r2SCAN+U predicts that rhombohedral NiAuF₆ (space group R3̄, rhombohedral) has an incompressibility of 40 GPa.
r2SCAN meta-GGA gives orthorhombic Ti₂CuN (space group Cmcm, orthorhombic) (remark: metallic, and in good metals electrons carry most of the heat) a K/μ of 1.97, a longitudinal speed of sound of 7.13 km s⁻¹, a speed of sound (transverse waves) of 3.92 km s⁻¹, a mean acoustic wave velocity of 4.37 km s⁻¹, a Debye temperature T_D of 568 K and a minimum lattice thermal conductivity κ_min of 1.6 W m-1 K-1.
r2SCAN meta-GGA gives La3Ag3Zn (space group C2/m) a net spin moment of 0.1 μ_B/atom.
r2SCAN+SOC gives monoclinic C₁₂H₁₀Li₂N₄O₁₀ (space group P2₁/m, monoclinic) a valence-band spin splitting Δ_v of 0.00 meV, a k-linear spin-splitting coefficient of the valence band of 0.00 eV Å, a SOC-induced conduction-band spin splitting of 0.00 meV and a conduction-band spin-splitting coefficient α of 0.00 eV Å.